Calculated properties

r2SCAN+rVV10 run on ScLa6Se8 (Fm-3m) finished: imaginary part of the interband dielectric function at 3 eV = 1.1, imaginary part of the interband dielectric function at 5 eV = 6.5
DFT (r2SCAN) run on ScY3Si2 (Immm) finished: imaginary part of the interband dielectric function at 3 eV = 9.7, imaginary part of the interband dielectric function at 5 eV = 8.8
DFT (r2SCAN) run on Ca3Ni4Sn2 (C2/m) finished: imaginary part of the interband dielectric function at 0.5 eV = 53, imaginary part of the interband dielectric function at 0.75 eV = 35, imaginary part of the interband dielectric function at 1 eV = 22, imaginary part of the interband dielectric function at 1.25 eV = 17, imaginary part of the interband dielectric function at 1.5 eV = 15, imaginary part of the interband dielectric function at 2 eV = 12
DFT (r2SCAN) run on Ti3HfSb2 (I4mm) finished: imaginary part of the interband dielectric function at 3 eV = 12, imaginary part of the interband dielectric function at 5 eV = 10